{"compound": "SrCr₂C₂", "space_group": "I4/mmm", "system": "+1% (001) biaxial strain", "method": "hybrid DFT (HSE06)", "calculated band gap [eV]": 0.00}